DFT results

NiAu6Cu5 (space group Immm), (001) surface, 11.9 Å film | DFT (PBEsol) | density of states within about 0.2 eV of the Fermi energy 0.371 states/eV per atom
rhombohedral Ag3Cu2Al3 (space group R3m, no. 160), (11-20) face, 5.7 Å thick layer | HSE12s | density of states within about 0.2 eV of the Fermi energy 0.284 states/eV per atom
Ta4WC5, (100) film, about 14 Å thick ({211} on the underlying cubic axes), with Hf for the outermost Ta | HISS | density of states within about 0.2 eV of the Fermi energy 0.235 states/eV per atom
Sr3Zn3Ga (space group P-1), (001) surface, 14.6 Å film | DFT (PBEsol) | density of states within about 0.2 eV of the Fermi energy 0.706 states/eV per atom